Formula & Symmetry & Functional & Result \\
\hline
C18H17Cl2NO5 & P1 & r2SCAN+rVV10 & 2p orbital population per N atom (occupied states) 1.8; occupied N 2p band center relative to the valence band maximum -8.38 eV; 3p orbital population per Cl atom (occupied states) 5.1; occupied Cl 3p band center relative to the valence band maximum -2.97 eV \\
C6H5CuN4O2S & P21/c & r2SCAN+rVV10 & 2p orbital population per N atom (occupied states) 3.2; occupied N 2p band center relative to the valence band maximum -6.47 eV; 1s orbital population per H atom (occupied states) 0.5; occupied H 1s band center relative to the valence band maximum -7.81 eV; 3p orbital population per S atom (occupied states) 4.3; occupied S 3p band center relative to the valence band maximum -4.14 eV \\
intermetallic Ti2Mo & Pnma & r2SCAN & 3d orbital population per Ti atom (occupied states) 2.8; occupied Ti 3d band center relative to the Fermi level -1.60 eV; 4d orbital population per Mo atom (occupied states) 5.6; occupied Mo 4d band center relative to the Fermi level -1.83 eV \\
Fe2SbTe3 & Pm & r2SCAN & 5s orbital population per Te atom (occupied states) 1.8; occupied Te 5s band center relative to the Fermi level -12.19 eV; 5p orbital population per Te atom (occupied states) 4.2; occupied Te 5p band center relative to the Fermi level -4.03 eV \\
BaCuP & P63/mmc & r2SCAN & 5p orbital population per Ba atom (occupied states) 6.0; occupied Ba 5p band center relative to the Fermi level -13.89 eV; 3d orbital population per Cu atom (occupied states) 9.8; occupied Cu 3d band center relative to the Fermi level -3.22 eV; 3p orbital population per P atom (occupied states) 4.7; occupied P 3p band center relative to the Fermi level -2.89 eV \\
zinc indium telluride (ZnIn2Te4) & I-4 & r2SCAN+rVV10 & 3d orbital population per Zn atom (occupied states) 10; occupied Zn 3d band center relative to the valence band maximum -6.85 eV; 5s orbital population per In atom (occupied states) 1.1; occupied In 5s band center relative to the valence band maximum -5.97 eV; 5p orbital population per In atom (occupied states) 1.8; 5s orbital population per Te atom (occupied states) 1.8 \\
lanthanum iridium germanide (LaIr6Ge4) & P-6m2 & r2SCAN & 5d orbital population per La atom (occupied states) 2.2; occupied La 5d band center relative to the Fermi level -3.34 eV; 4f orbital population per La atom (occupied states) 0.2; occupied La 4f band center relative to the Fermi level -2.11 eV; 5d orbital population per Ir atom (occupied states) 8.1; occupied Ir 5d band center relative to the Fermi level -3.14 eV \\
nickel platinum antimonide (Ni6Pt2Sb) & P-1 & r2SCAN & 5p orbital population per Sb atom (occupied states) 3.6; occupied Sb 5p band center relative to the Fermi level -5.50 eV \\
europium silver telluride (EuAg2Te2) & P-3m1 & r2SCAN+rVV10 & 4d orbital population per Ag atom (occupied states) 9.8; occupied Ag 4d band center relative to the valence band maximum -5.20 eV; 5d orbital population per Eu atom (occupied states) 1.5; 4f orbital population per Eu atom (occupied states) 7.0; occupied Eu 4f band center relative to the valence band maximum -0.31 eV; 5s orbital population per Te atom (occupied states) 1.7 \\
intermetallic RuZn15 & P-6m2 & r2SCAN & 4d orbital population per Ru atom (occupied states) 8.1; occupied Ru 4d band center relative to the Fermi level -1.98 eV; 3d orbital population per Zn atom (occupied states) 10; occupied Zn 3d band center relative to the Fermi level -7.92 eV \\
In2USnBr8 & P-1 & r2SCAN+U & 5s orbital population per In atom (occupied states) 1.9; occupied In 5s band center relative to the valence band maximum -2.28 eV; 5p orbital population per In atom (occupied states) 0.8; 6d orbital population per U atom (occupied states) 2.2; 5f orbital population per U atom (occupied states) 2.8; occupied U 5f band center relative to the valence band maximum -1.30 eV \\
intermetallic Mg4Pd5Bi & P4/mmm & r2SCAN & 4d orbital population per Pd atom (occupied states) 9.6; occupied Pd 4d band center relative to the Fermi level -3.05 eV; 6s orbital population per Bi atom (occupied states) 1.9; occupied Bi 6s band center relative to the Fermi level -10.77 eV; 6p orbital population per Bi atom (occupied states) 3.2; occupied Bi 6p band center relative to the Fermi level -3.67 eV \\
Mo3SeBr7 & P3m1 & r2SCAN+U+rVV10 & 4d orbital population per Mo atom (occupied states) 4.7; occupied Mo 4d band center relative to the valence band maximum -2.82 eV; 4p orbital population per Se atom (occupied states) 4.4; occupied Se 4p band center relative to the valence band maximum -1.90 eV; 4p orbital population per Br atom (occupied states) 5.3; occupied Br 4p band center relative to the valence band maximum -2.62 eV \\
intermetallic YSc2Ag3 & P4/mmm & r2SCAN & 4d orbital population per Y atom (occupied states) 2.2; occupied Y 4d band center relative to the Fermi level -1.92 eV; 3d orbital population per Sc atom (occupied states) 1.8; occupied Sc 3d band center relative to the Fermi level -1.75 eV; 4d orbital population per Ag atom (occupied states) 9.7; occupied Ag 4d band center relative to the Fermi level -5.33 eV \\
intermetallic Sr4InSn3 & Pmm2 & r2SCAN & 5s orbital population per In atom (occupied states) 1.5; occupied In 5s band center relative to the Fermi level -5.22 eV; 5p orbital population per In atom (occupied states) 2.8; occupied In 5p band center relative to the Fermi level -1.45 eV; 5s orbital population per Sn atom (occupied states) 1.6; occupied Sn 5s band center relative to the Fermi level -7.24 eV \\
V4Sn2CN & P-3m1 & r2SCAN & 3d orbital population per V atom (occupied states) 3.8; occupied V 3d band center relative to the Fermi level -2.37 eV; 5s orbital population per Sn atom (occupied states) 1.4; occupied Sn 5s band center relative to the Fermi level -7.87 eV; 5p orbital population per Sn atom (occupied states) 2.8; occupied Sn 5p band center relative to the Fermi level -3.83 eV \\
intermetallic Ta6NbRu5 & Immm & r2SCAN & 5d orbital population per Ta atom (occupied states) 3.8; occupied Ta 5d band center relative to the Fermi level -3.43 eV; 4d orbital population per Nb atom (occupied states) 4.6; occupied Nb 4d band center relative to the Fermi level -2.53 eV; 4d orbital population per Ru atom (occupied states) 7.3; occupied Ru 4d band center relative to the Fermi level -3.63 eV \\
lanthanum ruthenium boride (La2Ru3B5) & C2 & r2SCAN & 2p orbital population per B atom (occupied states) 2.3; occupied B 2p band center relative to the Fermi level -4.21 eV \\
K3PuNb2O9 & P-3m1 & r2SCAN+U & 4d orbital population per Nb atom (occupied states) 2.5; occupied Nb 4d band center relative to the valence band maximum -3.65 eV; 2p orbital population per O atom (occupied states) 4.9; occupied O 2p band center relative to the valence band maximum -2.20 eV \\
cesium chromium vanadium chloride (CsCrVCl6) & P312 & r2SCAN+U+rVV10 & 3p orbital population per Cl atom (occupied states) 5.5; occupied Cl 3p band center relative to the valence band maximum -3.68 eV \\
rubidium scandium chloride (Rb3Sc2Cl9) & R-3c & r2SCAN+rVV10 & 4p orbital population per Rb atom (occupied states) 6.0; occupied Rb 4p band center relative to the valence band maximum -8.56 eV; 3d orbital population per Sc atom (occupied states) 1.5; 3p orbital population per Cl atom (occupied states) 5.5; occupied Cl 3p band center relative to the valence band maximum -1.33 eV \\
sodium mercury indium sulfide (NaHg2InS4) & I-42m & r2SCAN+rVV10 & 5d orbital population per Hg atom (occupied states) 10; occupied Hg 5d band center relative to the valence band maximum -6.11 eV; 5s orbital population per In atom (occupied states) 0.9; occupied In 5s band center relative to the valence band maximum -6.53 eV; 5p orbital population per In atom (occupied states) 1.6; 3p orbital population per S atom (occupied states) 4.9 \\
Nb3TeI6Br & P3m1 & r2SCAN+rVV10 & 4d orbital population per Nb atom (occupied states) 4.2; occupied Nb 4d band center relative to the valence band maximum -2.07 eV; 5s orbital population per Te atom (occupied states) 1.8; occupied Te 5s band center relative to the valence band maximum -10.86 eV; 5p orbital population per Te atom (occupied states) 4.1; occupied Te 5p band center relative to the valence band maximum -2.47 eV \\
intermetallic YSc2Cu2 & Cmcm & r2SCAN & 4d orbital population per Y atom (occupied states) 2.3; occupied Y 4d band center relative to the Fermi level -1.80 eV; 3d orbital population per Sc atom (occupied states) 1.9; occupied Sc 3d band center relative to the Fermi level -1.34 eV; 3d orbital population per Cu atom (occupied states) 9.7; occupied Cu 3d band center relative to the Fermi level -3.26 eV \\
C12H13NO3S & P21 & r2SCAN+rVV10 & 2p orbital population per C atom (occupied states) 2.7; occupied C 2p band center relative to the valence band maximum -4.63 eV; 1s orbital population per H atom (occupied states) 0.7; occupied H 1s band center relative to the valence band maximum -5.16 eV; 2p orbital population per O atom (occupied states) 4.5; occupied O 2p band center relative to the valence band maximum -3.50 eV \\
intermetallic Zn2Ga9Al & P4/mmm & r2SCAN & 3d orbital population per Zn atom (occupied states) 10; occupied Zn 3d band center relative to the Fermi level -7.71 eV; 4s orbital population per Ga atom (occupied states) 1.2; occupied Ga 4s band center relative to the Fermi level -5.50 eV; 4p orbital population per Ga atom (occupied states) 2.0; occupied Ga 4p band center relative to the Fermi level -4.37 eV \\
RbCON4H & P-1 & r2SCAN & 4p orbital population per Rb atom (occupied states) 6.0; occupied Rb 4p band center relative to the valence band maximum -9.28 eV; 2p orbital population per C atom (occupied states) 1.9; occupied C 2p band center relative to the valence band maximum -6.45 eV; 2p orbital population per O atom (occupied states) 4.8; occupied O 2p band center relative to the valence band maximum -2.91 eV \\
indium uranium iodide (In2UI8) & C2/m & r2SCAN+rVV10 & 5p orbital population per I atom (occupied states) 5.2; occupied I 5p band center relative to the valence band maximum -1.76 eV \\
Cs3Bi2PuTe6 & C2/m & r2SCAN+rVV10 & 5f orbital population per Pu atom (occupied states) 5.3; occupied Pu 5f band center relative to the valence band maximum -0.55 eV; 5s orbital population per Te atom (occupied states) 1.8; occupied Te 5s band center relative to the valence band maximum -10.19 eV; 5p orbital population per Te atom (occupied states) 4.7; occupied Te 5p band center relative to the valence band maximum -1.65 eV \\
scandium magnesium iridium boride (Sc2MgIr5B2) & P4/mbm & r2SCAN & 3d orbital population per Sc atom (occupied states) 1.8; occupied Sc 3d band center relative to the Fermi level -2.75 eV; 5d orbital population per Ir atom (occupied states) 8.0; occupied Ir 5d band center relative to the Fermi level -3.24 eV; 2p orbital population per B atom (occupied states) 2.6; occupied B 2p band center relative to the Fermi level -5.17 eV \\
NaC3O3N3H3Cl & P63/mmc & r2SCAN & 2p orbital population per C atom (occupied states) 1.7; occupied C 2p band center relative to the valence band maximum -6.88 eV; 2p orbital population per O atom (occupied states) 4.7; occupied O 2p band center relative to the valence band maximum -3.05 eV; 2p orbital population per N atom (occupied states) 3.9; occupied N 2p band center relative to the valence band maximum -6.00 eV \\
zirconium ruthenium iridium silicide (Zr2RuIr3Si4) & P-4m2 & r2SCAN & 3p orbital population per Si atom (occupied states) 2.8; occupied Si 3p band center relative to the Fermi level -4.45 eV \\